Relaxed structures from a DFT study of Mg on Si's site next to a vacancy of Si in SiC (P63mc)

They can include metastable forms and reference structures, such as a clean host or a free molecule. Learned potentials proposed many of the starting structures, and made any amorphous part.

A periodic cell (C80MgSi78, charge -3, net moment 3 μB), relaxed in HSE06:
159
Lattice="-6.1558 10.6622 0 7.6948 -2.6655 -10.0772 -12.3116 -5.3311 0" pbc="T T T"
Si -6.155 -5.319 -10.073
Si -0.002 0.003 -10.073
Mg -3.078 5.39 -10.054
C 1.391 -2.582 -8.255
C 4.768 -2.578 -8.252
C -6.154 -5.312 -8.183
C -3.088 -5.332 -8.187
C -7.698 -2.666 -8.188
C -4.62 -2.657 -8.19
C -1.552 -2.668 -8.188
C -9.226 -0.002 -8.186
C -6.159 -0.006 -8.188
C -3.075 0.008 -8.187
C 0.002 0.013 -8.183
C 3.076 0.003 -8.19
C -10.76 2.662 -8.185
C -7.693 2.664 -8.191
C -4.627 2.66 -8.189
C -1.529 2.667 -8.185
C 1.541 2.669 -8.188
C -6.166 5.325 -8.19
C 0.01 5.328 -8.183
C -3.079 5.212 -8.004
Si -4.625 -6.223 -7.559
Si -3.083 -3.552 -7.56
Si 0.013 -3.569 -7.559
Si -6.154 -3.547 -7.555
Si -7.694 -0.89 -7.557
Si -4.612 -0.882 -7.56
Si -1.533 -0.887 -7.563
Si 1.547 -0.9 -7.555
Si 4.606 -0.896 -7.556
Si -9.228 1.778 -7.56
Si -6.15 1.779 -7.565
Si -3.076 1.801 -7.564
Si -0.007 1.783 -7.56
Si 3.073 1.773 -7.563
Si -7.692 4.447 -7.565
Si 1.536 4.448 -7.561
Si -0.011 7.096 -7.554
Si -4.612 4.456 -7.523
Si -1.546 4.46 -7.52
C -7.697 -6.218 -5.666
C -9.237 -3.559 -5.668
C -6.155 -3.55 -5.663
C -3.083 -3.552 -5.666
C -10.764 -0.891 -5.66
C -7.694 -0.892 -5.664
C -4.615 -0.887 -5.667
C -1.538 -0.889 -5.667
C 1.538 -0.891 -5.662
C -12.304 1.773 -5.657
C -9.232 1.776 -5.661
C -6.16 1.773 -5.67
C -3.077 1.787 -5.664
C 0.003 1.771 -5.659
C -10.777 4.442 -5.663
C -7.702 4.441 -5.668
C -6.159 7.1 -5.666
C -4.652 4.423 -5.624
C -1.502 4.425 -5.621
C -3.076 7.102 -5.548
Si -3.078 5.332 -5.091
Si -4.599 7.978 -5.066
Si -1.556 7.981 -5.065
Si -6.165 -5.333 -5.04
Si -7.7 -2.671 -5.041
Si -4.616 -2.663 -5.019
Si -1.532 -2.671 -5.045
Si -12.306 -0.002 -5.025
Si -9.231 -0.002 -5.037
Si -6.154 0.003 -5.043
Si -3.076 0.01 -5.045
Si 0.004 -0.007 -5.04
Si 3.076 -0.01 -5.041
Si -10.776 2.665 -5.037
Si -7.694 2.668 -5.041
Si -4.624 2.666 -5.031
Si -1.532 2.667 -5.03
Si 1.538 2.663 -5.039
Si -9.235 5.332 -5.041
Si -6.162 5.328 -5.028
C -9.237 -5.333 -3.151
C -7.707 -2.672 -3.169
C -6.156 0.01 -3.171
C -3.077 0.012 -3.17
C -7.694 2.671 -3.155
C -12.319 5.33 -3.164
C -9.228 5.333 -3.165
C -3.078 5.319 -3.154
C -7.688 7.993 -3.169
C -10.777 -2.666 -3.149
C -4.618 -2.661 -3.139
C -12.303 0.006 -3.137
C -9.233 0 -3.149
C -0.002 -0.003 -3.15
C -13.84 2.668 -3.149
C -10.768 2.671 -3.146
C -4.619 2.66 -3.143
C -1.538 2.663 -3.143
C -6.162 5.334 -3.14
C -4.623 7.999 -3.15
Si -10.776 -4.446 -2.517
Si -7.693 -4.442 -2.52
Si -12.315 -1.774 -2.515
Si -9.234 -1.78 -2.511
Si -6.178 -1.766 -2.505
Si -3.056 -1.763 -2.504
Si -13.859 0.889 -2.528
Si -10.768 0.896 -2.51
Si -7.691 0.893 -2.517
Si -4.616 0.882 -2.519
Si -1.54 0.889 -2.513
Si -15.388 3.546 -2.527
Si -12.313 3.559 -2.51
Si -9.229 3.565 -2.51
Si -6.155 3.556 -2.515
Si -3.08 3.554 -2.518
Si -10.774 6.207 -2.495
Si -7.7 6.227 -2.515
Si -4.611 6.219 -2.528
Si -6.157 8.879 -2.511
C -6.333 -1.679 -0.704
C -2.901 -1.674 -0.702
C -10.776 6.055 -0.684
C -10.772 -4.441 -0.623
C -12.32 -1.763 -0.621
C -9.275 -1.779 -0.619
C -13.859 0.88 -0.625
C -10.773 0.897 -0.619
C -7.712 0.923 -0.634
C -4.617 0.885 -0.632
C -1.514 0.93 -0.63
C -12.327 3.531 -0.617
C -9.215 3.547 -0.618
C -15.378 3.553 -0.626
C -6.154 3.557 -0.621
C -3.084 3.551 -0.62
C -13.852 6.222 -0.629
C -7.695 6.227 -0.624
C -4.614 6.22 -0.624
C -6.117 8.882 -0.616
Si -10.789 -2.662 0
Si -7.697 -2.643 -0.014
Si -12.311 0.009 -0.003
Si -9.23 0.003 -0.002
Si -6.174 -0.012 -0.021
Si -3.058 -0.007 -0.019
Si -0.002 0 0
Si -16.913 2.668 -0.003
Si -13.85 2.655 -0.004
Si -10.767 2.678 -0.002
Si -4.62 2.651 -0.002
Si -15.38 5.335 -0.007
Si -12.292 5.33 -0.012
Si -9.256 5.338 -0.009
Si -6.164 5.338 -0.004
Si -3.083 5.325 -0.003
Si -7.693 8.023 -0.01

A periodic cell (C80MgSi78, charge -2, net moment 2 μB), relaxed in HSE06:
159
Lattice="-6.1558 10.6622 0 7.6948 -2.6655 -10.0772 -12.3116 -5.3311 0" pbc="T T T"
Si -6.158 -0.015 -10.076
Mg -3.15 5.291 -10.055
C -4.613 2.463 -8.275
C -6.332 5.436 -8.277
C -6.164 -5.328 -8.186
C -3.1 -5.335 -8.188
C -7.699 -2.672 -8.188
C -4.618 -2.665 -8.189
C -1.544 -2.656 -8.19
C 1.54 -2.657 -8.185
C 4.61 -2.665 -8.182
C -9.233 -0.004 -8.186
C -6.166 -0.015 -8.186
C -3.07 -0.008 -8.189
C 0.003 0.002 -8.185
C 3.073 -0.002 -8.19
C -10.781 2.66 -8.184
C -7.702 2.662 -8.194
C -1.529 2.663 -8.185
C 1.539 2.664 -8.188
C -0.001 5.325 -8.18
C -2.998 5.376 -7.978
Si -4.629 -6.224 -7.558
Si -6.156 -3.553 -7.556
Si -3.076 -3.554 -7.56
Si 0.012 -3.542 -7.56
Si -7.699 -0.895 -7.556
Si -4.613 -0.886 -7.559
Si -1.536 -0.887 -7.56
Si 1.535 -0.892 -7.558
Si 4.609 -0.893 -7.56
Si -9.238 1.775 -7.56
Si -6.165 1.78 -7.561
Si -3.06 1.782 -7.56
Si -0.003 1.776 -7.558
Si 3.072 1.772 -7.562
Si -7.699 4.434 -7.562
Si 1.535 4.442 -7.558
Si -0.016 7.099 -7.555
Si -1.541 4.425 -7.5
Si -3.096 7.113 -7.501
C -7.695 -6.212 -5.666
C -9.236 -3.556 -5.669
C -3.077 -3.552 -5.666
C -6.153 -3.55 -5.665
C -10.761 -0.888 -5.659
C -7.691 -0.888 -5.665
C -4.613 -0.887 -5.666
C -1.537 -0.888 -5.664
C 1.536 -0.884 -5.658
C -12.312 1.777 -5.654
C -9.23 1.779 -5.664
C -6.153 1.783 -5.674
C -3.065 1.777 -5.666
C 0.003 1.773 -5.659
C -10.773 4.443 -5.666
C -7.689 4.442 -5.674
C -6.15 7.119 -5.667
C -1.498 4.425 -5.61
C -3.075 7.15 -5.613
C -4.582 4.462 -5.51
Si -4.604 2.664 -5.061
Si -6.151 5.343 -5.061
Si -3.043 5.351 -5.051
Si -6.158 -5.328 -5.042
Si -7.696 -2.668 -5.043
Si -4.614 -2.663 -5.021
Si -1.536 -2.666 -5.039
Si -12.295 -0.002 -5.021
Si -9.225 0.002 -5.037
Si -6.15 0.007 -5.045
Si -3.075 0.003 -5.038
Si -0.002 -0.001 -5.033
Si 3.076 0 -5.039
Si -13.847 2.679 -5.025
Si -10.771 2.667 -5.037
Si -7.688 2.67 -5.04
Si -1.531 2.66 -5.018
Si 1.539 2.664 -5.039
Si -9.227 5.331 -5.046
Si -4.618 8.006 -5.018
C -9.239 -5.333 -3.151
C -10.78 -2.668 -3.153
C -7.707 -2.671 -3.172
C -9.229 0.003 -3.151
C -6.154 0.011 -3.172
C -3.079 0.004 -3.16
C -7.692 2.667 -3.154
C -4.615 2.664 -3.154
C -12.321 5.326 -3.17
C -9.223 5.328 -3.172
C -6.154 5.334 -3.154
C -7.692 7.994 -3.16
C -4.62 -2.666 -3.14
C -12.301 0.005 -3.135
C -0.006 -0.003 -3.142
C -13.846 2.667 -3.142
C -10.766 2.668 -3.15
C -1.539 2.66 -3.135
C -3.064 5.338 -3.14
C -4.622 8 -3.135
Si -10.778 -4.445 -2.516
Si -7.693 -4.441 -2.527
Si -12.314 -1.777 -2.512
Si -9.239 -1.778 -2.522
Si -6.177 -1.765 -2.51
Si -3.07 -1.772 -2.491
Si -13.845 0.891 -2.509
Si -10.764 0.893 -2.511
Si -7.685 0.89 -2.513
Si -4.617 0.882 -2.521
Si -1.547 0.884 -2.502
Si -15.388 3.553 -2.513
Si -12.309 3.555 -2.517
Si -9.227 3.561 -2.513
Si -6.153 3.556 -2.525
Si -3.08 3.557 -2.52
Si -10.772 6.197 -2.509
Si -7.699 6.223 -2.521
Si -4.613 6.218 -2.52
Si -6.164 8.881 -2.503
C -6.334 -1.679 -0.706
C -10.774 6.018 -0.705
C -9.1 8.962 -0.667
C -10.778 -4.445 -0.622
C -12.326 -1.77 -0.62
C -9.29 -1.776 -0.64
C -13.858 0.876 -0.617
C -10.773 0.89 -0.621
C -7.704 0.914 -0.62
C -4.621 0.884 -0.627
C -1.533 0.914 -0.611
C -12.332 3.507 -0.635
C -9.214 3.535 -0.62
C -15.382 3.551 -0.62
C -6.154 3.556 -0.627
C -3.087 3.551 -0.623
C -13.854 6.218 -0.637
C -7.697 6.219 -0.626
C -4.617 6.218 -0.622
C -6.13 8.878 -0.612
Si -10.793 -2.665 -0.001
Si -7.708 -2.643 -0.046
Si -12.311 0.003 0
Si -9.232 -0.001 -0.006
Si -6.176 -0.015 -0.017
Si -3.072 -0.018 -0.008
Si -16.92 2.665 0
Si -10.77 2.669 -0.004
Si -7.696 2.665 -0.001
Si -4.623 2.654 -0.006
Si -1.545 2.673 0.001
Si -15.383 5.335 -0.007
Si -12.296 5.311 -0.044
Si -9.255 5.322 -0.016
Si -6.165 5.334 -0.005
Si -3.085 5.323 -0.001
Si -7.705 8.011 -0.007
Si -6.163 10.657 0.001

A periodic cell (C80MgSi78, charge -1, net moment 1 μB), relaxed in HSE06:
159
Lattice="-6.1558 10.6622 0 7.6948 -2.6655 -10.0772 -12.3116 -5.3311 0" pbc="T T T"
Si -3.144 -5.356 -10.067
Si -6.161 -5.322 -10.073
Si 3.094 -0.004 -10.072
Si -0.093 -5.189 -10.033
C -6.16 -5.327 -8.179
C -3.097 -5.335 -8.175
C -7.693 -2.666 -8.187
C -4.621 -2.666 -8.191
C -1.549 -2.681 -8.191
C 4.624 -2.67 -8.182
C -9.231 -0.002 -8.192
C -6.153 0.002 -8.19
C -3.071 -0.006 -8.194
C 0.02 -0.049 -8.201
C 3.085 -0.005 -8.183
C -1.531 2.647 -8.2
C 1.542 2.65 -8.195
C -10.773 2.661 -8.186
C -7.693 2.676 -8.196
C -4.614 2.674 -8.193
C -6.172 5.345 -8.167
C -0.004 5.323 -8.193
C -3.094 5.333 -8.044
C 1.55 -2.683 -7.943
Si -7.694 -0.886 -7.566
Si -4.611 -0.89 -7.566
Si -1.535 -0.904 -7.565
Si 4.619 -0.9 -7.552
Si -9.233 1.778 -7.566
Si -6.147 1.792 -7.578
Si -3.075 1.781 -7.572
Si -0.002 1.756 -7.581
Si 3.082 1.774 -7.557
Si -1.561 4.441 -7.567
Si 1.529 4.436 -7.572
Si -0.002 7.097 -7.558
Si -4.629 -6.226 -7.548
Si -6.157 -3.551 -7.548
Si -3.094 -3.555 -7.543
Si -0.015 -3.56 -7.527
Si 1.557 -0.888 -7.532
Si -7.705 4.444 -7.549
Si -4.606 4.458 -7.544
Si -3.051 7.073 -7.524
C -7.694 -6.215 -5.657
C -9.23 -3.548 -5.658
C -10.778 -0.895 -5.677
C -7.694 -0.878 -5.677
C -4.611 -0.885 -5.676
C -1.533 -0.895 -5.673
C -12.311 1.775 -5.659
C -9.236 1.779 -5.669
C -6.156 1.798 -5.695
C -3.078 1.782 -5.679
C -0.002 1.763 -5.678
C -10.781 4.444 -5.656
C -7.704 4.444 -5.657
C -1.528 4.43 -5.656
C -6.159 -3.542 -5.648
C -3.098 -3.545 -5.636
C 1.548 -0.876 -5.633
C -4.637 4.445 -5.646
C -6.166 7.105 -5.632
C -3.063 7.122 -5.616
Si -9.245 -0.003 -5.061
Si -6.146 0.027 -5.099
Si -3.069 0.007 -5.059
Si -4.617 2.677 -5.054
Si 1.529 2.661 -5.051
Si -9.224 -5.322 -5.023
Si -6.162 -5.325 -5.032
Si -1.544 -2.666 -5.025
Si -7.696 -2.646 -5.037
Si -4.638 -2.643 -4.994
Si -0.001 -0.003 -5.033
Si -13.844 2.671 -5.022
Si -10.777 2.667 -5.037
Si -7.695 2.663 -5.046
Si -1.538 2.663 -5.047
Si -9.241 5.331 -5.028
Si -6.162 5.325 -5.02
Si -3.076 5.329 -5.049
Si -0.004 5.325 -5.042
Si -4.61 7.999 -5.025
C -10.795 -2.67 -3.162
C -9.253 -0.006 -3.18
C -3.064 0.01 -3.19
C -6.137 0.073 -3.248
C -4.609 2.681 -3.173
C -1.542 2.664 -3.155
C -12.32 5.345 -3.155
C -9.232 5.33 -3.152
C -3.074 5.334 -3.15
C -7.695 7.993 -3.154
C -9.221 -5.309 -3.133
C -7.707 -2.622 -3.139
C -4.656 -2.62 -3.058
C -12.313 0.003 -3.149
C -0.002 -0.003 -3.145
C -13.841 2.675 -3.138
C -10.773 2.672 -3.149
C -7.694 2.654 -3.148
C -6.157 5.326 -3.135
C -4.612 8.003 -3.136
Si -7.693 0.854 -2.574
Si -4.591 0.907 -2.566
Si -10.779 -4.443 -2.517
Si -7.676 -4.402 -2.509
Si -12.326 -1.776 -2.521
Si -9.276 -1.775 -2.526
Si -3.052 -1.745 -2.495
Si -6.22 -1.611 -2.524
Si -13.852 0.894 -2.519
Si -10.777 0.894 -2.527
Si -1.54 0.892 -2.514
Si -9.225 3.543 -2.513
Si -6.148 3.541 -2.524
Si -15.379 3.566 -2.512
Si -12.309 3.569 -2.506
Si -3.077 3.559 -2.525
Si -10.776 6.206 -2.486
Si -7.699 6.219 -2.513
Si -4.613 6.219 -2.516
Si -6.158 8.881 -2.508
C -6.78 -0.986 -0.704
C -7.585 0.468 -0.715
C -4.416 0.973 -0.718
C -10.75 6.043 -0.675
C -9.076 8.977 -0.687
C -10.776 -4.452 -0.623
C -12.338 -1.768 -0.625
C -9.362 -1.808 -0.63
C -13.852 0.888 -0.623
C -10.771 0.885 -0.63
C -1.501 0.921 -0.618
C -9.156 3.433 -0.623
C -12.316 3.541 -0.616
C -6.142 3.507 -0.629
C -15.362 3.58 -0.619
C -3.074 3.564 -0.625
C -7.686 6.201 -0.625
C -4.611 6.214 -0.621
C -13.8 6.324 -0.616
C -6.126 8.872 -0.618
Mg -10.823 8.073 -0.051
Si -9.268 -0.057 -0.01
Si -15.387 0.001 0
Si -12.315 0 -0.003
Si -3.025 -0.019 -0.003
Si -7.599 2.496 -0.007
Si -16.91 2.672 -0.003
Si -13.841 2.664 -0.001
Si -10.758 2.657 -0.006
Si -12.277 5.338 -0.007
Si -9.22 5.282 -0.016
Si -6.159 5.31 -0.006
Si -15.365 5.374 -0.003
Si -7.695 8 -0.014
Si -6.15 10.647 -0.001

A periodic cell (C80MgSi78), relaxed in HSE06:
159
Lattice="-6.1558 10.6622 0 7.6948 -2.6655 -10.0772 -12.3116 -5.3311 0" pbc="T T T"
Si -3.181 -5.395 -10.061
Si -0.134 -5.305 -10.054
Si -1.555 -2.808 -10.062
Si 3.089 0.004 -10.063
Si 1.544 2.717 -10.076
Si 0.014 0.309 -9.967
C -6.165 -5.33 -8.184
C -3.104 -5.349 -8.173
C -7.694 -2.664 -8.192
C -4.615 -2.672 -8.2
C -1.537 -2.683 -8.188
C 4.619 -2.664 -8.185
C -9.234 0 -8.192
C -6.153 -0.002 -8.195
C -3.072 -0.001 -8.2
C 0.004 -0.01 -8.186
C 3.078 0.008 -8.186
C -10.778 2.658 -8.184
C -7.699 2.666 -8.198
C -4.618 2.672 -8.2
C -1.545 2.674 -8.196
C 1.537 2.671 -8.192
C -6.172 5.333 -8.182
C -0.011 5.333 -8.192
C -3.107 5.348 -8.054
C 1.544 -2.661 -7.955
Si -6.156 -3.555 -7.558
Si -3.092 -3.568 -7.552
Si -7.695 -0.887 -7.569
Si -4.611 -0.896 -7.578
Si -1.553 -0.905 -7.568
Si 4.616 -0.897 -7.555
Si -9.236 1.776 -7.561
Si -6.151 1.787 -7.581
Si -3.085 1.787 -7.57
Si 3.081 1.784 -7.558
Si -7.708 4.432 -7.551
Si -1.573 4.47 -7.56
Si 1.528 4.457 -7.562
Si -0.007 7.104 -7.555
Si -4.635 -6.232 -7.545
Si -0.009 -3.569 -7.537
Si 1.561 -0.874 -7.541
Si -0.012 1.82 -7.543
Si -4.608 4.456 -7.548
Si -3.056 7.086 -7.526
C -7.699 -6.217 -5.662
C -9.237 -3.551 -5.667
C -6.156 -3.551 -5.661
C -3.085 -3.558 -5.656
C -10.773 -0.892 -5.666
C -7.689 -0.888 -5.68
C -4.598 -0.897 -5.697
C -1.531 -0.896 -5.683
C -12.311 1.775 -5.656
C -9.233 1.771 -5.66
C -6.153 1.788 -5.696
C -3.079 1.782 -5.679
C -0.007 1.774 -5.665
C -10.781 4.436 -5.655
C -7.7 4.43 -5.654
C -1.53 4.439 -5.652
C 1.538 -0.873 -5.647
C -4.635 4.441 -5.648
C -6.16 7.098 -5.644
C -3.067 7.126 -5.621
Si -7.698 -2.662 -5.053
Si -9.231 -0.01 -5.051
Si -6.129 0.011 -5.122
Si -3.068 0.003 -5.066
Si -4.619 2.675 -5.054
Si -9.23 -5.326 -5.031
Si -6.163 -5.333 -5.04
Si -4.621 -2.66 -5.028
Si -1.539 -2.672 -5.038
Si -0.005 -0.003 -5.036
Si -7.689 2.648 -5.041
Si -13.846 2.67 -5.025
Si -10.775 2.66 -5.036
Si -1.547 2.672 -5.04
Si 1.533 2.664 -5.044
Si -9.237 5.323 -5.04
Si -6.16 5.322 -5.028
Si -3.079 5.333 -5.049
Si -0.001 5.328 -5.035
Si -4.613 7.999 -5.033
C -6.093 0.028 -3.279
C -10.793 -2.68 -3.161
C -7.707 -2.658 -3.16
C -9.225 -0.023 -3.155
C -3.059 0.007 -3.196
C -0.006 -0.006 -3.152
C -4.613 2.678 -3.167
C -1.545 2.664 -3.153
C -12.319 5.328 -3.163
C -9.226 5.321 -3.162
C -3.072 5.333 -3.15
C -7.692 7.991 -3.166
C -9.23 -5.325 -3.143
C -4.625 -2.653 -3.11
C -12.299 -0.001 -3.143
C -7.681 2.628 -3.118
C -13.841 2.668 -3.141
C -10.764 2.661 -3.142
C -6.158 5.328 -3.139
C -4.616 8.001 -3.144
Si -6.177 -1.691 -2.615
Si -7.617 0.805 -2.592
Si -4.583 0.897 -2.57
Si -10.784 -4.455 -2.519
Si -7.684 -4.435 -2.523
Si -12.324 -1.782 -2.52
Si -9.268 -1.805 -2.516
Si -3.05 -1.75 -2.511
Si -13.844 0.889 -2.521
Si -10.753 0.882 -2.521
Si -1.539 0.889 -2.517
Si -9.222 3.545 -2.534
Si -15.383 3.555 -2.518
Si -12.308 3.555 -2.512
Si -6.148 3.55 -2.536
Si -3.078 3.559 -2.524
Si -10.778 6.195 -2.511
Si -7.7 6.224 -2.525
Si -4.61 6.222 -2.525
Si -6.16 8.879 -2.514
C -6.818 -1.221 -0.852
C -7.522 -0.024 -0.859
C -2.948 -1.679 -0.697
C -4.431 0.991 -0.715
C -10.791 6.079 -0.69
C -10.794 -4.481 -0.626
C -9.401 -1.883 -0.613
C -12.35 -1.777 -0.627
C -13.838 0.882 -0.626
C -10.717 0.871 -0.626
C -1.512 0.92 -0.622
C -12.316 3.525 -0.621
C -9.219 3.515 -0.635
C -15.372 3.559 -0.625
C -6.143 3.555 -0.632
C -3.088 3.568 -0.626
C -7.699 6.225 -0.629
C -4.603 6.226 -0.627
C -13.832 6.253 -0.628
C -6.139 8.868 -0.622
Mg -10.873 8.105 -0.068
Si -15.379 0.003 -0.003
Si -12.298 -0.011 -0.008
Si -3.037 -0.011 -0.006
Si -10.774 2.647 0
Si -16.917 2.678 -0.003
Si -13.845 2.655 -0.005
Si -1.557 2.673 0.001
Si -15.387 5.339 -0.007
Si -12.295 5.321 -0.013
Si -9.264 5.385 -0.006
Si -7.712 8.023 -0.016
Si -6.165 10.638 -0.001

A periodic cell (C80MgSi78, charge -1, net moment 1 μB), relaxed in HSE06:
159
Lattice="-6.1558 10.6622 0 7.6948 -2.6655 -10.0772 -12.3116 -5.3311 0" pbc="T T T"
Si -3.181 -5.397 -10.058
Si -0.131 -5.303 -10.052
Si -1.546 -2.809 -10.058
Si 4.648 -2.671 -10.075
Si -3.075 -0.019 -10.074
Si 3.088 -0.014 -10.054
Si 6.136 0.005 -10.073
Si 1.545 2.712 -10.074
Si 1.528 7.972 -10.076
Si 0.019 0.303 -9.953
C -6.161 -5.33 -8.181
C -3.1 -5.349 -8.17
C -7.693 -2.666 -8.191
C -4.609 -2.673 -8.199
C -1.526 -2.683 -8.187
C 4.62 -2.664 -8.179
C -9.233 0 -8.191
C -6.151 -0.002 -8.194
C -3.068 -0.001 -8.197
C 0.008 -0.01 -8.176
C 3.08 0.004 -8.18
C -10.776 2.657 -8.181
C -7.696 2.668 -8.197
C -4.615 2.672 -8.197
C -1.543 2.676 -8.191
C 1.538 2.67 -8.19
C -6.166 5.339 -8.182
C -0.01 5.333 -8.189
C 1.556 -2.658 -8.064
C -3.104 5.353 -8.039
Si -6.153 -3.557 -7.559
Si -3.077 -3.566 -7.553
Si 0.059 -3.532 -7.558
Si -7.694 -0.889 -7.57
Si -4.606 -0.897 -7.579
Si -1.543 -0.908 -7.568
Si 1.567 -0.943 -7.558
Si 4.613 -0.9 -7.554
Si -9.234 1.777 -7.56
Si -6.148 1.789 -7.581
Si -3.082 1.788 -7.568
Si 3.08 1.772 -7.558
Si -7.697 4.441 -7.552
Si -1.578 4.475 -7.554
Si 1.527 4.455 -7.562
Si -0.014 7.106 -7.553
Si -4.633 -6.232 -7.544
Si -0.01 1.811 -7.54
Si -4.604 4.463 -7.547
Si -3.108 7.12 -7.54
C -7.698 -6.218 -5.658
C -9.237 -3.551 -5.667
C -6.154 -3.552 -5.662
C -3.083 -3.559 -5.656
C -10.773 -0.893 -5.667
C -7.687 -0.889 -5.682
C -4.595 -0.898 -5.699
C -1.528 -0.898 -5.681
C -12.308 1.774 -5.652
C -9.23 1.77 -5.659
C -6.151 1.788 -5.697
C -3.078 1.781 -5.676
C -0.007 1.774 -5.661
C -10.779 4.435 -5.653
C -7.698 4.429 -5.653
C 1.54 -0.863 -5.646
C -4.635 4.441 -5.644
C -1.527 4.436 -5.646
C -6.165 7.093 -5.646
C -3.056 7.12 -5.617
Si -7.7 -2.666 -5.057
Si -9.231 -0.012 -5.054
Si -6.126 0.01 -5.125
Si -3.064 0.001 -5.064
Si -4.618 2.677 -5.051
Si -4.61 8 -5.057
Si -6.164 -5.335 -5.039
Si -4.618 -2.662 -5.029
Si -1.53 -2.677 -5.04
Si 0.005 -0.006 -5.036
Si 3.074 0.001 -5.033
Si -7.687 2.649 -5.041
Si -13.851 2.665 -5.025
Si -10.774 2.659 -5.034
Si -1.545 2.671 -5.036
Si 1.534 2.661 -5.043
Si -9.235 5.323 -5.039
Si -6.159 5.33 -5.028
Si -3.076 5.34 -5.049
Si 0 5.328 -5.033
C -6.092 0.026 -3.287
C -10.793 -2.682 -3.159
C -7.709 -2.664 -3.169
C -9.228 -0.025 -3.161
C -3.06 0.005 -3.194
C -4.613 2.675 -3.164
C -12.316 5.328 -3.161
C -9.225 5.321 -3.159
C -7.693 7.991 -3.163
C -9.229 -5.326 -3.141
C -4.624 -2.653 -3.114
C -12.299 -0.003 -3.14
C -0.008 -0.007 -3.149
C -7.68 2.626 -3.118
C -13.837 2.668 -3.136
C -10.761 2.66 -3.14
C -1.546 2.662 -3.149
C -6.158 5.325 -3.135
C -3.072 5.329 -3.146
C -4.616 7.999 -3.149
Si -6.181 -1.694 -2.623
Si -7.618 0.799 -2.599
Si -4.584 0.894 -2.56
Si -10.784 -4.458 -2.518
Si -7.685 -4.437 -2.523
Si -12.324 -1.784 -2.518
Si -9.266 -1.807 -2.514
Si -3.05 -1.751 -2.506
Si -13.845 0.888 -2.52
Si -10.752 0.881 -2.52
Si -1.54 0.886 -2.511
Si -9.219 3.544 -2.529
Si -6.146 3.548 -2.531
Si -15.385 3.552 -2.52
Si -12.306 3.555 -2.509
Si -3.08 3.557 -2.517
Si -10.776 6.199 -2.506
Si -7.697 6.225 -2.522
Si -4.61 6.223 -2.526
Si -6.158 8.877 -2.515
C -6.832 -1.232 -0.88
C -7.532 -0.04 -0.885
C -2.951 -1.678 -0.692
C -4.435 0.986 -0.714
C -10.79 6.093 -0.685
C -10.793 -4.484 -0.624
C -9.404 -1.886 -0.611
C -12.35 -1.779 -0.624
C -13.836 0.882 -0.624
C -10.715 0.87 -0.626
C -1.51 0.917 -0.617
C -12.312 3.528 -0.618
C -9.215 3.516 -0.631
C -15.371 3.557 -0.624
C -6.142 3.551 -0.627
C -3.089 3.567 -0.62
C -7.698 6.225 -0.626
C -4.603 6.224 -0.625
C -13.832 6.252 -0.628
C -6.139 8.867 -0.62
Si -15.379 0 -0.001
Si -12.295 -0.012 -0.007
Si -16.918 2.676 -0.003
Si -13.843 2.655 -0.005
Si -15.385 5.339 -0.006
Si -12.292 5.326 -0.01
Si -9.264 5.39 -0.001
Si -7.716 8.025 -0.012
Mg -10.893 8.139 -0.047
